Calculated properties

| compound | symmetry | system | method | remark | highest optical phonon frequency at Γ [1/cm] |
|---|---|---|---|---|---|
| NbTaGa2O8 | Cmmm, #65 | - | DFT (PBEsol) | without LO-TO splitting | 810 |
| GaCuY2 | Fm-3m, #225 | - | DFT (r2SCAN) | without LO-TO splitting | 163 |
| GaCdCaSr | F-43m, #216 | - | hybrid DFT (HSE06) | without LO-TO splitting | 155 |
| MgPt2CaSr | Imm2, #44 | - | DFT (PBEsol) | without LO-TO splitting | 297 |
| NbTaN2 | Pmm2, #25 | - | hybrid DFT (HSE06) | without LO-TO splitting | 609 |
| AlInZr2 | I-4m2, #119 | - | MACE-MPA-0 (machine-learned potential) | without LO-TO splitting | 177 |
| ZnGa2SiAs4 | I-42m | +2% biaxial strain in the (100) plane | hybrid DFT (HSE06) | without LO-TO splitting | 383 |
| VNbS5 | Pnma, #62 | - | DFT (r2SCAN) | without LO-TO splitting | 534 |
| AlIr2ZrY | I-4m2, #119 | -1.2% [001] uniaxial strain | PET-OMat-S (machine-learned potential) | without LO-TO splitting | 327 |
| MgCdSn2P2As2 | P1 | +1.5% uniaxial strain along [100] | PET-OMat-S (machine-learned potential) | without LO-TO splitting | 334 |
| Ga2Ag2S3Te | C2, #5 | - | hybrid DFT (HSE06) | without LO-TO splitting | 346 |
| BiGaSe4 | Cmmm, #65 | - | SevenNet-l3i5 (machine-learned potential) | without LO-TO splitting | 198 |